First-principles data

| Compound | Theory | Remark | Result |
|---|---|---|---|
| the reaction CH3N* → CH2N* + H* on W(110) | harmonic transition-state theory on rev-vdW-DF2 | this method missed its lab check on barriers | log10 of the forward rate constant in s⁻¹ (200 °C) 8.0; log10 of the forward rate constant in s⁻¹ (300 °C) 8.8; log10 of the forward rate constant in s⁻¹ (400 °C) 9.3; log10 of the backward rate constant in s⁻¹ (300 °C, per site at unit coverages) 6.8 |
| CHCH2OH* → CCH2OH* + H* on Ir(111) | harmonic transition-state theory on rev-vdW-DF2 | this method missed its lab check on barriers | log10 of the forward rate constant in s⁻¹ (200 °C) 9.9; log10 of the forward rate constant in s⁻¹ (300 °C) 10.4; log10 of the forward rate constant in s⁻¹ (400 °C) 10.8; log10 of the backward rate constant in s⁻¹ (300 °C, per site at unit coverages) 4.5 |
| the reaction CNH* → NH* + C* on Si-terminated IrSi(011) (axes b < a < c) | harmonic transition-state theory on rev-vdW-DF2 | this method missed its lab check on barriers | log10 of the forward rate constant in s⁻¹ (200 °C) -10.3; log10 of the forward rate constant in s⁻¹ (300 °C) -6.2; log10 of the forward rate constant in s⁻¹ (400 °C) -3.3; log10 of the backward rate constant in s⁻¹ (300 °C, per site at unit coverages) 8.4 |
| elementary step MoO(OH)* + H* → MoO* + H2O* on Mo(110) | harmonic transition-state theory on RPBE//rev-vdW-DF2 | the saddle is only one stage's, and another may be higher; DFT didn't follow the whole path | log10 of the forward rate constant in s⁻¹ (200 °C, per site at unit coverages) -6.2; log10 of the forward rate constant in s⁻¹ (300 °C, per site at unit coverages) -2.7; log10 of the forward rate constant in s⁻¹ (400 °C, per site at unit coverages) -0.2; log10 of the backward rate constant in s⁻¹ (300 °C, per site at unit coverages) 9.4 |
| reaction Mo((CH3)3CN)(N(CH3)2)* → Mo(N(CH3)2)* + (CH3)3CN* on Mo/N-terminated β-Mo2N(001) | harmonic transition-state theory on rev-vdW-DF2 | this method missed its lab check on barriers; the program warned about an electronic state; a much lower path may exist; an earlier saddle may be higher | log10 of the forward rate constant in s⁻¹ (200 °C) -3.7; log10 of the forward rate constant in s⁻¹ (300 °C) -0.8; log10 of the forward rate constant in s⁻¹ (400 °C) 1.2 |
| decomposition of adsorbed COH to adsorbed OH and adsorbed atomic carbon on the Rh(211) surface | harmonic transition-state theory on rev-vdW-DF2 | this method missed its lab check on barriers | log10 of the forward rate constant in s⁻¹ (200 °C) 3.1; log10 of the forward rate constant in s⁻¹ (300 °C) 4.7; log10 of the forward rate constant in s⁻¹ (400 °C) 5.9; log10 of the backward rate constant in s⁻¹ (300 °C, per site at unit coverages) 0.1 |
| the reaction RuCl2(CO)3* + B* → RuCl(CO)3* + BCl* on Ru(0001) | harmonic transition-state theory on RPBE//rev-vdW-DF2 | - | log10 of the forward rate constant in s⁻¹ (200 °C, per site at unit coverages) 3.3; log10 of the forward rate constant in s⁻¹ (300 °C, per site at unit coverages) 4.8; log10 of the forward rate constant in s⁻¹ (400 °C, per site at unit coverages) 5.8; log10 of the backward rate constant in s⁻¹ (300 °C, per site at unit coverages) 0.0 |
| decomposition of the BO adsorbate to B and O adatoms on silicon-terminated TaSi2(10-12) | harmonic transition-state theory on r²SCAN+rVV10//rev-vdW-DF2 | the same calculation in rev-vdW-DF2 missed its lab check on barriers | log10 of the forward rate constant in s⁻¹ (200 °C) 4.5; log10 of the forward rate constant in s⁻¹ (300 °C) 5.9; log10 of the forward rate constant in s⁻¹ (400 °C) 7.0 |
| Al(CH3)2BrCl(a) → Al(CH3)2Br(a) + Cl(a) on the Al-terminated (110) face of Al3Ta | harmonic transition-state theory on optB88-vdW//rev-vdW-DF2 | the same calculation in rev-vdW-DF2 missed its lab check on barriers; an earlier saddle may be higher | log10 of the forward rate constant in s⁻¹ (200 °C) 6.6; log10 of the forward rate constant in s⁻¹ (300 °C) 7.7; log10 of the forward rate constant in s⁻¹ (400 °C) 8.4; log10 of the backward rate constant in s⁻¹ (300 °C, per site at unit coverages) 7.5 |
| loss of one I atom from adsorbed MoOI to the surface, forming MoO* and I*, on Si-terminated MoSi2(112) in the tetragonal phase | harmonic transition-state theory on RPBE//rev-vdW-DF2 | - | log10 of the forward rate constant in s⁻¹ (200 °C) 7.7; log10 of the forward rate constant in s⁻¹ (300 °C) 8.5; log10 of the forward rate constant in s⁻¹ (400 °C) 9.1; log10 of the backward rate constant in s⁻¹ (300 °C, per site at unit coverages) 9.7 |
| the reaction CH3CC* → CH3C* + C* on Al-terminated γ-TiAl(110) | harmonic transition-state theory on RPBE//rev-vdW-DF2 | - | log10 of the forward rate constant in s⁻¹ (200 °C) -0.3; log10 of the forward rate constant in s⁻¹ (300 °C) 2.1; log10 of the forward rate constant in s⁻¹ (400 °C) 3.7; log10 of the backward rate constant in s⁻¹ (300 °C, per site at unit coverages) 2.8 |
| Si-terminated CoSi2(111): SiIOC(CH3)(CHC(CH3)(O))* -> SiOC(CH3)(CHC(CH3)(O))* + I* | harmonic transition-state theory on r²SCAN+rVV10//rev-vdW-DF2 | the same calculation in rev-vdW-DF2 missed its lab check on barriers | log10 of the forward rate constant in s⁻¹ (200 °C) 4.7; log10 of the forward rate constant in s⁻¹ (300 °C) 6.1; log10 of the forward rate constant in s⁻¹ (400 °C) 7.0; log10 of the backward rate constant in s⁻¹ (300 °C, per site at unit coverages) 4.2 |
| the reaction H2O* + I* → HI* + OH* on Co/Si-terminated CoSi(100) | harmonic transition-state theory on RPBE//rev-vdW-DF2 | - | log10 of the forward rate constant in s⁻¹ (200 °C, per site at unit coverages) 5.7; log10 of the forward rate constant in s⁻¹ (300 °C, per site at unit coverages) 6.9; log10 of the forward rate constant in s⁻¹ (400 °C, per site at unit coverages) 7.8; log10 of the backward rate constant in s⁻¹ (300 °C, per site at unit coverages) 11.9 |
| CH3CHCH* → CH2CHCH* + H* on Cu(111) | harmonic transition-state theory on rev-vdW-DF2 | this method missed its lab check on barriers | log10 of the forward rate constant in s⁻¹ (200 °C) 1.6; log10 of the forward rate constant in s⁻¹ (300 °C) 3.5; log10 of the forward rate constant in s⁻¹ (400 °C) 4.8; log10 of the backward rate constant in s⁻¹ (300 °C, per site at unit coverages) 7.4 |
| bond scission in adsorbed CHCHC yielding CCHC* + H* on the Si/Ti-terminated (131) plane of the C54 polymorph of TiSi2 (Miller indices for a < b < c) | harmonic transition-state theory on RPBE//rev-vdW-DF2 | - | log10 of the forward rate constant in s⁻¹ (200 °C) 3.5; log10 of the forward rate constant in s⁻¹ (300 °C) 5.2; log10 of the forward rate constant in s⁻¹ (400 °C) 6.4; log10 of the backward rate constant in s⁻¹ (300 °C, per site at unit coverages) 7.4 |
| reaction Al(EtCp)(CH3)* → Al(EtCp)* + CH3* on Al/Co-terminated CoAl(110) | harmonic transition-state theory on r²SCAN+rVV10//rev-vdW-DF2 | the same calculation in rev-vdW-DF2 missed its lab check on barriers; a much lower path may exist; the slab's lower magnetic state isn't used | log10 of the forward rate constant in s⁻¹ (200 °C) -4.5; log10 of the forward rate constant in s⁻¹ (300 °C) -1.7; log10 of the forward rate constant in s⁻¹ (400 °C) 0.2; log10 of the backward rate constant in s⁻¹ (300 °C, per site at unit coverages) -0.2 |
| reaction Ni(EtCp)* + O* → Ni* + cyclo[C(CH2CH3)(O)CHCHCHCH]* on Ni(111) | harmonic transition-state theory on RPBE//rev-vdW-DF2 | close to its periodic image, so may depend on the cell's size; DFT didn't follow the whole path | log10 of the forward rate constant in s⁻¹ (200 °C, per site at unit coverages) -16.0; log10 of the forward rate constant in s⁻¹ (300 °C, per site at unit coverages) -11.1; log10 of the forward rate constant in s⁻¹ (400 °C, per site at unit coverages) -7.6; log10 of the backward rate constant in s⁻¹ (300 °C, per site at unit coverages) 5.6 |
| elementary step Al(CH3CH(CH2)CH3)I2* ⟶ AlI2* + CH3CH(CH2)CH3* on Al/Sc-terminated Al3Sc(111) | harmonic transition-state theory on RPBE//rev-vdW-DF2 | - | log10 of the forward rate constant in s⁻¹ (200 °C) 0.1; log10 of the forward rate constant in s⁻¹ (300 °C) 2.3; log10 of the forward rate constant in s⁻¹ (400 °C) 3.8; log10 of the backward rate constant in s⁻¹ (300 °C, per site at unit coverages) 7.1; log10 of the reaction probability per collision from the gas (300 °C) -7.8 |
| CH3CH* → CH3* + CH* on Si-terminated NiSi2(111) | harmonic transition-state theory on optB88-vdW//rev-vdW-DF2 | the same calculation in rev-vdW-DF2 missed its lab check on barriers | log10 of the forward rate constant in s⁻¹ (200 °C) -7.9; log10 of the forward rate constant in s⁻¹ (300 °C) -4.2; log10 of the forward rate constant in s⁻¹ (400 °C) -1.5; log10 of the backward rate constant in s⁻¹ (300 °C, per site at unit coverages) -6.1 |
| reaction SiCl* + H* → HCl* + Si* on Si-terminated tetragonal WSi2(112) | harmonic transition-state theory on RPBE//rev-vdW-DF2 | - | log10 of the forward rate constant in s⁻¹ (200 °C, per site at unit coverages) -1.9; log10 of the forward rate constant in s⁻¹ (300 °C, per site at unit coverages) 0.9; log10 of the forward rate constant in s⁻¹ (400 °C, per site at unit coverages) 2.8; log10 of the backward rate constant in s⁻¹ (300 °C, per site at unit coverages) 9.9 |